Crystal & Space group & Case & observed & Functional & Remark & Result \\
\hline
trigonal Mg$_{2}$YAs$_{2}$ (11$\bar{2}$0) & P$\bar{3}$m1, trigonal & 10.7 Å thick & - & r2SCAN meta-GGA & - & average nearest-neighbor distance 2.677 Å; slab thickness between the outermost nuclei 8.850 Å; minimum interatomic distance 2.580 Å \\
orthorhombic Ti$_{5}$Pd & Cmmm, orthorhombic & vanadium-on-Ti substitution (site 2 of 3), 1-in-20 replacement & - & r2SCAN meta-GGA & - & substitution energy 0.1 eV \\
trigonal Ru$_{3}$Ir$_{2}$Co & P$\bar{3}$m1, trigonal & Pt-on-Ir substitution (PtIr), Pt doping level: 25% & - & DFT (PBEsol) & - & lattice parameter along the a axis 2.664 Å; length of lattice vector c 12.93 Å; average nearest-neighbor distance at the 12-coordinate dopant site 2.710 Å; change in average atomic volume 0.550 % \\
orthorhombic PbSnSe$_{2}$ (001) & Cmmm, orthorhombic & 15.1 Å thick & - & r2SCAN+rVV10 & - & calculated minimum direct band gap 0.418 eV \\
Co2CuAgAl4 & C222 & - & - & WC & - & electronic density of states near the Fermi level (within about 0.4 eV) 0.177 states/eV per atom; mixing energy relative to CoCuAl$_{2}$ and CoAgAl$_{2}$ in the Cmme structure 10.95 meV per atom \\
monoclinic CdZnGeO$_{4}$ & Cm, monoclinic & neutral Cd-site vacancy (VCd) (5-fold site), 28-atom supercell, elemental reference states & - & vdW-DF-C09 & doubtful: it includes the strain energy of another functional's geometry & defect formation enthalpy ΔH$_{f}$ 4.6 eV \\
Ba4GaTaO8 & Cmmm & Rb substituting for Ba (site 1 of 2), 12.5% Rb & - & r2SCAN+D3(BJ)-ATM & - & calculated width of the largest electronic gap close to E$_{F}$ 3.914 eV; calculated occupied-unoccupied gap 0.000 eV \\
tetragonal AgGaSn$_{2}$ & P4/mmm, tetragonal & - & - & DFT (PBEsol) & - & B$_{0}$ 62 GPa \\
2H-AlN & - & - & band gap 6.2 eV (wurtzite, 300 K, direct) & HSE12s & - & calculated width of the largest electronic gap close to E$_{F}$ 5.816 eV; calculated occupied-unoccupied gap 5.816 eV \\
monoclinic Ag$_{3}$Al & C2/m, monoclinic & - & - & HSEsol & - & electronic density of states near the Fermi level (within about 0.4 eV) 0.242 states/eV per atom \\
orthorhombic Mg$_{2}$Pt$_{5}$Au & Pbam, orthorhombic & neutral Mg-on-Pt antisite (MgPt) (site 2 of 3), 32-atom supercell, elemental reference states & - & HSE06 hybrid DFT & doubtful: it includes the strain energy of another functional's geometry & defect formation enthalpy ΔH$_{f}$ -1.0 eV \\
LaY4Au5 & P4/mmm & - & - & r2SCAN+SOC & doubtful: it includes the strain energy of another functional's geometry & formation energy from the elements -0.9 eV per atom \\
CuMnVO4 & Cmcm & Hf substituting for V, 1 in 4 & - & r2SCAN meta-GGA & not the ground state & total spin moment per cell 19 μ_B; largest on-site spin moment 4.431 μ_B \\
tetragonal Al$_{10}$As$_{8}$BiP & P$\bar{4}$, tetragonal & - & - & PET-OMat-S+D3(BJ) (machine-learned potential) & - & v$_{t}$ (polycrystal) 3.137 km/s; Debye temperature Θ$_{D}$ from the average sound velocity 363.8 K \\
Sc6HfTi3N8 & Cm & - & - & GAM & - & electronic density of states near the Fermi level (within about 0.4 eV) 0.386 states/eV per atom \\
WMo2Si6 & Fmmm & (001) surface, 20.3 Å film & - & SevenNet-0 (machine-learned potential) & - & surface energy per unit area 1.2 J/m2 \\